Calculated properties

ordered Mg0.5Zn0.5TiO3 (R3, #146)
functional: HSE
ε_s: 22

Mg2Ga2(CN2)5 (P-1, #2)
functional: r2SCANh
ε_s: 8

BaTeO3 (R3c, #161)
functional: r²SCAN
ε_s: 13
experiment: BaTeO3 (phase not stated): static permittivity = 10 (ceramic, microwave frequency)

HgTi2O5 (P-1, #2)
functional: r2SCANh
ε_s: 10

SrCN2 (Pnnm, #58)
functional: r2SCANh
ε_s: 7

CsZn2AlTe4 (P2/c, #13)
functional: HSEsol
ε_s: 8

CsLiZrS3 (Cmcm, #63)
functional: HSEsol
ε_s: 33

NbMn2P12 (C2/c, #15)
functional: r2SCAN+U, with PBEsol+U's ε∞
ε_s: 22

Na4Sr(CN2)3 (Im-3m, #229)
functional: r²SCAN
ε_s: 11

alpha-Bi2O3 (P21/c)
functional: r2SCANh
ε_s: 30
experiment: static permittivity = 18.2 (298 K, at 2 MHz)

K3As4OBr2Cl4F7 (P1, #1)
functional: HSE
ε_s: 9

RbLuF4 (Cmcm, #63)
functional: r²SCAN
ε_s: 6